1. (0001)-oriented crystalline SiO2 (α-quartz) with 9.7 geminal surface hydroxyls per nm², surface O atom (bonded to H and Si, and to B of the adsorbate; donating an H bond to O; 0.1 Å below the adsorbate-free surface's top heavy atom) beside intact adsorbed BF3, coverage 0.70 per nm²: r2SCAN ΔSCF on r2SCAN+rVV10 geometries (remark: its lab check passed, but had no case like this) core-level O 1s binding energy (from the vacuum level of the adsorbate-free surface, calibrated to one measured line) 539.48 eV, core-level O 1s binding-energy shift (relative to the substrate's own line) 1.47 eV, initial-state part of the O 1s shift (relative to the substrate's own line) 1.13 eV, final-state (screening) part of the O 1s shift (relative to the substrate's own line) 0.34 eV
2. amorphous HfO2 with 6.7 OH per nm², surface O atom (bonded to 2 H and Hf; donating an H bond to O, donating an H bond to S; 0.3 Å above the adsorbate-free surface's top heavy atom) beside reacted SOCl2 (split into ClO2S (with O from the slab, on Hf) and Cl (on Hf)), coverage 0.84 per nm²: r2SCAN ΔSCF on r2SCAN+rVV10 geometries (remark: its lab check passed, but had no case like this; one small patch, and a learned potential made the glass; other products may be lower) core-level O 1s binding energy (from the vacuum level of the adsorbate-free surface, calibrated to one measured line) 538.37 eV, core-level O 1s binding-energy shift (relative to the substrate's own line) 4.02 eV, initial-state part of the O 1s shift (relative to the substrate's own line) 2.13 eV, final-state (screening) part of the O 1s shift (relative to the substrate's own line) 1.89 eV
3. bare α-Al2O3(0001), O atom (bonded to 2 H, and to Al of the surface) of intact adsorbed H2O, coverage 0.73 per nm²: PBEsol ΔSCF on r2SCAN+rVV10 geometries core-level O 1s binding energy (from the vacuum level of the adsorbate-free surface, calibrated to one measured line) 540.90 eV, core-level O 1s binding-energy shift (relative to the substrate's own line) 5.44 eV
4. gaseous pentaethoxoniobium (Nb(OEt)5), O atom (bonded to C and Nb; one of 5 alike), isolated molecule: PBEsol ΔSCF on r2SCAN+rVV10 geometries (remark: its lab check passed, but lacked some of these elements) core-level O 1s binding energy (from the vacuum level, calibrated to one measured line) 536.61 eV, core-level O 1s binding-energy shift (relative to O bonded to 2 H in gaseous H2O) -3.30 eV
5. gaseous triisopropoxooxovanadium (VO(OiPr)3), O atom (bonded to V), isolated molecule: RPBE ΔSCF on r2SCAN+rVV10 geometries (remark: its lab check passed, but lacked some of these elements) core-level O 1s binding energy (from the vacuum level, calibrated to one measured line) 536.29 eV, core-level O 1s binding-energy shift (relative to O bonded to 2 H in gaseous H2O) -3.61 eV
6. hydroxylated monoclinic ZrO2(-111), with 4.5 bridging OH per nm², surface O atom (bonded to Zr, and to Si of the adsorbate; accepting an H bond from O; 0.4 Å above the adsorbate-free surface's top heavy atom) beside the adsorbed product of the step O-H* + SiCl4 → O-SiCl3* + HCl, coverage 0.75 per nm²: r2SCAN ΔSCF on r2SCAN+rVV10 geometries (remark: its lab check passed, but had no case like this; the product may have lower forms) core-level O 1s binding energy (from the vacuum level of the adsorbate-free surface, calibrated to one measured line) 535.58 eV, core-level O 1s binding-energy shift (relative to the substrate's own line) 0.92 eV, initial-state part of the O 1s shift (relative to the substrate's own line) 0.16 eV, final-state (screening) part of the O 1s shift (relative to the substrate's own line) 0.76 eV
7. pristine tungsten (110) substrate, O atom (in CO; bonded to C, and to W of the surface) of the adsorbed product of the step CoCp(CO)2 → Co(C5H5)(CO)* + CO*, coverage 0.88 per nm²: PBEsol ΔSCF on r2SCAN+rVV10 geometries (remark: its lab check passed, but had no case like this; the product may have lower forms) core-level O 1s binding energy (from the Fermi level, calibrated to one measured line) 531.15 eV
8. Ru(0001) surface with a 1/4 ML p(2×2) oxygen adlayer in hcp hollow sites, O atom (in O2Ru; bonded to Ru) of reacted RuO4 (split into O2Ru (on Ru) and 2 × O (on Ru)), coverage 0.99 per nm²: PBEsol ΔSCF on r2SCAN+rVV10 geometries (remark: its lab check passed, but had no case like this; other products may be lower) core-level O 1s binding energy (from the Fermi level, calibrated to one measured line) 529.69 eV
9. SiO2/4H-SiC (polar faces), mean line of the regular O atoms inside the amorphous SiO2 in a stack: r2SCAN ΔSCF on HSE06 geometries (remark: one small model of the interface) core-level O 1s binding energy (from the valence band maximum of 4H-SiC, calibrated to one measured line) 531.24 eV
10. Mo(110), with half a layer of O in threefold hollows (2×1), O atom (in CO; bonded to C) of reacted W(CO)6 (split into C5O5W (on Mo and O) and CO (on Mo)), coverage 0.89 per nm²: PBEsol ΔSCF on r2SCAN+rVV10 geometries (remark: its lab check passed, but had no case like this; other products may be lower) core-level O 1s binding energy (from the Fermi level, calibrated to one measured line) 531.31 eV
11. amorphous InGaZnO4 with 6.9 OH groups/nm², surface O atom (bonded to Ga and In; accepting an H bond from N; 0.4 Å below the adsorbate-free surface's top heavy atom) beside reacted Ta(NMe2)5 (turned into C10H31N5Ta (with H from the slab, on Ga and O)), coverage 0.86 per nm²: PBEsol ΔSCF on r2SCAN+rVV10 geometries (remark: its lab check passed, but had no case like this; one small patch, and a learned potential made the glass; the surface is metastable, as it has a lower form; other products may be lower) core-level O 1s binding energy (from the vacuum level of the adsorbate-free surface, calibrated to one measured line) 534.40 eV, core-level O 1s binding-energy shift (relative to the substrate's own line) -0.25 eV
12. pristine platinum (111) substrate, O atom (bonded to 3 Pt of the surface) of the adsorbed product of the step MoO2Cl2 → MoOCl2* + O*, coverage 0.94 per nm²: PBEsol ΔSCF on r2SCAN+rVV10 geometries (remark: its lab check passed, but had no case like this; the program warned about the relaxation's electronic state; the product may have lower forms) core-level O 1s binding energy (from the Fermi level, calibrated to one measured line) 530.26 eV
13. Ir(111) slab with a p(2×2) array of O adatoms in threefold fcc positions (¼ monolayer), surface O atom (bonded to H, and to B of the adsorbate; 1.6 Å above the adsorbate-free surface's top heavy atom) beside reacted BH3 (split into B (on Ir and O), 2 × H (on Ir) and OH (with O from the slab, with no bond to the surface)), coverage 0.98 per nm²: PBEsol ΔSCF on r2SCAN+rVV10 geometries (remark: its lab check passed, but had no case like this; other products may be lower) core-level O 1s binding energy (from the Fermi level, calibrated to one measured line) 531.93 eV
14. bare TiN(100), O atom (bonded to S, and to Ti of the surface) of intact adsorbed MeSO3H, coverage 0.86 per nm²: r2SCAN ΔSCF on r2SCAN+rVV10 geometries (remark: its lab check passed, but had no case like this; at best metastable, as a reacted form is lower) core-level O 1s binding energy (from the Fermi level, calibrated to one measured line) 534.19 eV
15. monoclinic HfO2(001) slab contacted on both sides by TiN(111), O atom (bonded to 3 Hf at 2.03 to 2.57 Å and 1 Ti at 2.16 Å; 2.4 Å into the monoclinic HfO2(001) from the electrode's outer plane) in a stack: PBEsol ΔSCF on r2SCAN geometries (remark: atoms' shifts narrowly missed their lab check; one small model of the interface; the oxide's binding energies are probably too high) core-level O 1s binding energy (from the Fermi level, calibrated to one measured line) 530.99 eV
16. gaseous tris(acetylacetonato)indium (In(acac)3), O atom (bonded to C and In; one of 6 alike), isolated molecule: HSE06 ΔSCF on r2SCAN+rVV10 geometries (remark: its lab check passed, but lacked some of these elements) core-level O 1s binding energy (from the vacuum level, calibrated to one measured line) 536.72 eV, core-level O 1s binding-energy shift (relative to O bonded to 2 H in gaseous H2O) -3.18 eV
17. H-covered Si(100)-p(2×1) with all dimers doubly occupied (one H per dimer Si), O atom (in C5H13AlO; bonded to C and Al, and to Si of the surface) of reacted AlMe2(OiPr) (inserted into a surface Si-Si bond), coverage 0.85 per nm²: r2SCAN ΔSCF on r2SCAN+rVV10 geometries (remark: its lab check passed, but had no case like this; other products may be lower) core-level O 1s binding energy (from the vacuum level of the adsorbate-free surface, calibrated to one measured line) 537.65 eV